DFT results

Crystal & Symmetry & System & Method & Remark & Result \\
\hline
Si(001)-(2×1):H surface & - & band of the bend of H bonded to two Si (the lower in wavenumber of 2 such; one mode per cell) at the reacting site after the step H* + H* → H2(g) (with both atoms from the first of two neighbouring top atoms that aren't dimerised (SiH-H and SiH-H); each site atom also has an outer H), slab model with a cell area of 2.4 nm² & PBEsol & the product may have lower forms & harmonic vibrational wavenumber ν̃ 534 cm-1 \\
β-Si$_3$N$_4$(0001) (NH$_2$: 6.0 nm⁻², NH: 6.0 nm⁻²) & - & band of the antisymmetric Si-C stretch of CH3 bonded to Si (mixed with the rock of CH3 bonded to Si; skeletal bend at Si bonded to two C, Cl and N; one mode per cell) at the reacting site after the step N-H* + SiMe3Cl → N-SiMe2Cl* + CH4, slab model with a cell area of 1.5 nm² & PBEsol & such values missed their lab check in r2SCAN+rVV10; the product may have lower forms & harmonic vibrational wavenumber ν̃ 779 cm-1 \\
SiO$_2$(101) (α-cristobalite, 4.9 single silanols/nm²) & - & band of the bend of OH bonded to Hf and Si (mixed with the bend of OH bonded to Si; motion of the slab's own bonds; the higher in wavenumber of 2 such; 2 modes per cell) at the reacting site before the step Hf-O-H* + HfCl4 → Hf-O-HfCl3* + HCl (earlier: HfCl4 binds at O-H and loses Cl as HCl, then H2O replaces the grafted group's Cl with OH, releasing HCl (three times)), slab model with a cell area of 1.6 nm² & r2SCAN+rVV10 & such values missed their lab check in r2SCAN+rVV10 & intensity-weighted centroid of the harmonic frequencies 1005 cm-1 \\
gaseous RuCl3⁻ & - & quintet, anion of: ruthenium trichloride & ωB97X-D3(BJ) & - & harmonic vibrational wavenumber (mode 1 of 6, in increasing order) 65 cm-1; harmonic vibrational wavenumber (mode 2 of 6, in increasing order) 65 cm-1; harmonic vibrational wavenumber (mode 3 of 6, in increasing order) 84 cm-1; harmonic vibrational wavenumber (mode 4 of 6, in increasing order) 294 cm-1; harmonic vibrational wavenumber (mode 5 of 6, in increasing order) 318 cm-1; harmonic vibrational wavenumber (mode 6 of 6, in increasing order) 319 cm-1 \\
OH-terminated α-Al$_2$O$_3$(0001) with 15.3 bridging OH nm⁻² & - & band of the bend of OH bonded to two Al (the lower in wavenumber of 2 such; 2 modes per cell) at the reacting site before the step O-H* + Hf(OMe)4 → O-Hf(OMe)3* + MeOH, slab model with a cell area of 1.4 nm² & r2SCAN+rVV10 & such values missed their lab check in r2SCAN+rVV10; less sure, as it couples to atoms that were held & intensity-weighted centroid of the harmonic frequencies 791 cm-1; harmonic frequency of the deuterated isotopologue (D replacing H) 623 cm-1 \\
wurtzite GaN & - & Al on the Ga site complexed with a H interstitial, charge -1, Cs symmetry, local vibrational mode: the 4th highest of 6, in a phonon gap & r2SCAN & its lab check passed, but had no case like this & ω$_{harm}$ 395 cm-1 \\
adsorbate-free Ru(0001) & - & band of the antisymmetric C-H stretch of CH2 bonded to C and S (mixed with the antisymmetric C-H stretch of CH3 bonded to C; one mode per cell) at the reacting site after the step EtSH → SEt* + H* (EtSH dissociates at a bond to H), slab model with a cell area of 1.0 nm² & r2SCAN+rVV10 & such values missed their lab check in r2SCAN+rVV10; the product may have lower forms & harmonic vibrational wavenumber ν̃ 3111 cm-1; anharmonic frequency (Morse estimate) 2981 cm-1; harmonic frequency of the deuterated isotopologue (D replacing H) 2308 cm-1 \\
hydroxylated bixbyite In2O3(111), with 3.4 bridging OH per nm² & - & band of the bend of OH bonded to three In (the higher in wavenumber of 2 such; 3 modes per cell), 1.8 nm² cell & rev-vdW-DF2 & such values missed their lab check in r2SCAN+rVV10 & intensity-weighted centroid of the harmonic frequencies 638 cm-1 \\
monoclinic HfO2 & P21/c & F on O's site next to interstitial H, charge 0, at a 3-fold site of O, C1 symmetry, local vibrational mode: the highest of 3 & r2SCAN & - & ω$_{harm}$ 1441 cm-1; harmonic vibrational frequency of the deuterated defect (H → D) 1035 cm-1 \\
clean Ge(001)-2×1 & - & band of the wag of SiH2 bonded to Ge and Si (mixed with the twist of SiH2 bonded to Ge and Si; one mode per cell) at the reacting site after the step Si2H6(g) → Si2H5* + H* (at neighbouring atoms of two dimers in one row (bare Ge and bare Ge)), 2.6 nm² cell & r2SCAN+rVV10 & the product may have lower forms & harmonic vibrational wavenumber ν̃ 667 cm-1; harmonic frequency of the deuterated isotopologue (D replacing H) 512 cm-1 \\
zinc-blende SiGe & - & P on the Si site complexed with a H interstitial, an ordered alloy, charge 0, C3v symmetry, local vibrational mode: the 2nd highest of 2, a bend or wag of H across its bond to P, 2-fold degenerate & RPBE at r2SCAN's lattice & may depend on the cell's size and k-points & ω$_{harm}$ 841 cm-1 \\
4H-SiC & - & C antisite on the Si site complexed with O on the C site, 4H polytype, charge +2, Cs symmetry, local vibrational mode: the highest of 2 & HSE06 at r2SCAN's lattice & - & ω$_{harm}$ 1045 cm-1 \\